cubic carbon (Fd-3m), Zr_C at the ISF on the (111) plane, charge 0, relative to its site in the bulk | PBEsol on rescaled r2SCAN geometries (VASP) (remark: not checked against measurements; a lower structure may be missing) | site energy at 0.3 Å from the fault center (hexagonal stacking) -0.779 eV | site energy at 1.8 Å from the fault center (hexagonal stacking) 0.123 eV
cubic rhodium metal (Fm-3m), tungsten as a solute on the (111) face, unreconstructed, with the B step (close-packed, with a triangular microfacet), on the vicinal (332) surface with terraces 12.3 Å wide, one W per 8.0 Å of step, relative to W in place of a top-layer Rh atom in the terrace's middle | RPBE on rescaled PBEsol geometries (remark: not checked against measurements; a single point with large forces left, so relaxing it would change the energy) | site energy for substitution of a step-edge Rh atom 0.25 eV | site energy for substitution of a top-layer Rh atom at the foot of the step -0.60 eV | relative energy of the step-bound adatom configuration (additional Rh atom taken at the bulk energy per atom) 1.18 eV | relative energy of the adatom-on-terrace configuration (additional Rh atom taken at the bulk energy per atom) 2.19 eV
cubic copper (Fm-3m), gallium as a solute on the (111) face, unreconstructed, with the A step (close-packed, with a square microfacet), on the vicinal (557) surface with terraces 12.4 Å wide, one Ga per 7.6 Å of step, relative to Ga in place of a top-layer Cu atom in the terrace's middle | r2SCAN+rVV10 on rescaled PBEsol geometries (remark: not checked against measurements; sensitive to the k-mesh) | site energy for substitution of a step-edge Cu atom -0.04 eV | site energy for substitution of a top-layer Cu atom at the foot of the step 0.19 eV | relative energy of the step-bound adatom configuration (additional Cu atom taken at the bulk energy per atom) 0.22 eV | relative energy of the adatom-on-terrace configuration (additional Cu atom taken at the bulk energy per atom) 0.94 eV
cubic gold (Fm-3m), silicon on a gold site at a coherent twin boundary (CTB) on (111), relative to its site in the bulk | RPBE on rescaled r2SCAN geometries (VASP) (remark: not checked against measurements) | site energy at 0.0 Å from the fault center (hexagonal stacking) -0.017 eV | site energy ΔE in a cubic (ABC) stacking environment, 2.4 Å from the central plane of the planar defect -0.009 eV
cubic aluminum nitride (F-43m), Sc_Al at the ISF on the (111) plane, charge 0, relative to its site in the bulk | HSE06 on r2SCAN geometries (VASP) (remark: not checked against measurements) | E_site at d = 0.3 Å from the fault center (cation-face side, hexagonal layer) -0.056 eV | segregation energy E_seg (negative if favourable) in locally hexagonal stacking, 2.2 Å from the fault centre on the anion-face side 0.018 eV | E_seg (cubic stacking, 2.8 Å from the fault midplane toward the cation face) -0.092 eV